DFT results

[DD-PBE0] peroxide defect formed by hole self-trapping (charge state +2) in amorphous In-Ga-Zn-O (In:Ga:Zn = 2:3:1), on atoms within a few Å of an O site at the top of the valence band, originally bonded to Ga at 1.86 Å, Zn at 1.88 Å, In at 2.06 Å (remark: a learned potential made the glass; not checked against measurements, and a related check on crystals missed; a single hole may be bound too weakly; one site in one model; includes a lasting rearrangement of the glass; a lower form of another sort isn't counted): (+/2+) CTL below the CBM = 2.12 eV, (+/2+) CTL above the VBM = 1.51 eV
[DD-PBE0] V_O in a-In-Zn-O (In:Zn = 5:1), 174-atom sample no. 7 (remark: a learned potential made the glass; not checked against measurements; corrected for the glass's own relaxation): CTL (+2/0) depth from the CBM, most stable site at each charge = -0.56 eV